Simulation summary

Formula; System; Functional; Remark; Charge state at the electrode's Fermi level [e]; Number of Bader electrons that the electrode gains from the defect; Bader charge of the O atom [e]
interstitial O in a stack of monoclinic HfO2(010) between TiN(001) electrodes; 9.4 Å from the electrode's outer plane at interface 1, in the monoclinic HfO2, 9.4×10¹³ per cm²; LAK; "one site in one model; the defect moves or rebonds away from this site"; -2; -0.95; -1.41